Computed values

crystal & space group & system & method & result \\
\hline
CsKSnF6 & P312 & - & SevenNet-l3i5 (machine-learned potential) & bulk modulus B 16 GPa \\
Nb2CoSb & P21/m & - & PET-OMat-S (machine-learned potential) & formation energy -0.11 eV atom⁻¹ \\
TaMnCoAl & F-43m & +2.4% biaxial strain in the (110) plane, other dimensions held & HSE06 hybrid DFT & computed E_gap 1.30 eV \\
BaAl2SnO6 & P4/mmm & at 12 GPa & revTPSS & volume per atom 10.1 Å³/atom \\